Calculated properties

[r2SCAN] orthorhombic Mo3B (Cmcm), (0 4 1) surface: surface energy per unit area = 2.93 J m-2
[r2SCAN] Ti2NbBi (P42/mmc), (102) surface: surface energy per unit area = 1.51 J m-2
[r2SCAN] cubic CoNi7 (Fm-3m), (1 0 0) surface: surface energy per unit area = 2.54 J m-2
[r2SCAN+rVV10] monoclinic Cd2ZnS3 (Cc), (3 3 -1) surface: surface energy per unit area = 0.61 J m-2
[r2SCAN+D4] Sb2Si2Te5 (P-3m1), (0001) surface: surface energy per unit area = 0.14 J m-2
[r2SCAN] tetragonal CuAl3As2Se2 (P-4m2), (0 0 1) surface (remark: may be polar): surface energy per unit area = 1.13 J m-2
[r2SCAN] tetragonal Cd4O3Se (I-42m), (1 0 1) surface (remark: perhaps lowered by a distortion): surface energy per unit area = 0.72 J m-2
[r2SCAN] trigonal Ca3Al4Si6 (P-3m1), (10-12) surface: surface energy per unit area = 0.75 J m-2
[r2SCAN] Mn2CrSbO6 (P21/c), (001) surface: surface energy per unit area = 1.35 J m-2
[r2SCAN+rVV10] tetragonal AgZn2AlSe4 (I-4), (1 0 3) surface: surface energy per unit area = 0.60 J m-2
[r2SCAN+rVV10] tetragonal silver tetrachloroaluminate (I-4), (1 1 2) surface: surface energy per unit area = 0.19 J m-2
[r2SCAN+rVV10] orthorhombic Ho3GaS6 (Cmc21), (1 1 0) surface: surface energy per unit area = 0.80 J m-2
[r2SCAN] Mg2IrCu3 (R-3m), (11-20) surface: surface energy per unit area = 1.63 J m-2
[r2SCAN] triclinic Mn4Al11, (0 1 2) surface: surface energy per unit area = 1.52 J m-2
[PBEsol] tetragonal Ca5GeSi2 (I4/mcm), (1 1 2) surface: surface energy per unit area = 0.78 J m-2
[r2SCAN] rhombohedral RbYO2 (R-3m), (10-14) surface: surface energy per unit area = 0.59 J m-2
[r2SCAN] Y4Co3Ga16 (P4/mmm), (102) surface, no spin: surface energy per unit area = 1.34 J m-2
[r2SCAN] SrGeO3 (P-1), (001) surface: surface energy per unit area = 0.65 J m-2
[r2SCAN] cubic TaV4Tc3 (Im-3m), (3 2 1) surface: surface energy per unit area = 3.29 J m-2
[r2SCAN] MgGeP2 (I-42d), (110) surface: surface energy per unit area = 0.82 J m-2
[r2SCAN+rVV10] K2TiTeS2 (Cmcm), (311) surface: surface energy per unit area = 0.34 J m-2
[r2SCAN] hexagonal V2AlN (P63/mmc), (10-10) surface: surface energy per unit area = 1.87 J m-2
[r2SCAN+rVV10] rhombohedral Mg3Ga2Se6 (R3), (10-10) surface: surface energy per unit area = 0.56 J m-2
[r2SCAN] Ca3Fe2Re2O12 (P1), (01-1) surface: surface energy per unit area = 0.91 J m-2
[r2SCAN] tetragonal diiron boride, (3 1 2) surface: surface energy per unit area = 2.73 J m-2
[r2SCAN] orthorhombic MgZn2BeO4 (Pmn21), (0 1 0) surface: surface energy per unit area = 1.23 J m-2
[r2SCAN] Mg4CuIn (I422), (211) surface: surface energy per unit area = 0.70 J m-2
[r2SCAN] cubic strontium titanate (Pm-3m), (2 1 0) surface: surface energy per unit area = 1.26 J m-2
[r2SCAN] tetragonal BaLaCuO2(BO3) (P4bm), (0 0 1) surface (remark: may be polar): surface energy per unit area = 0.92 J m-2
[r2SCAN] orthorhombic Hf2ZrIrN (Cmcm), (0 0 1) surface: surface energy per unit area = 2.36 J m-2
[r2SCAN] orthorhombic Fe2NiB (Pnma), (0 2 1) surface: surface energy per unit area = 2.55 J m-2
[r2SCAN+rVV10] hexagonal Sm(OH)3, (11-20) surface: surface energy per unit area = 0.65 J m-2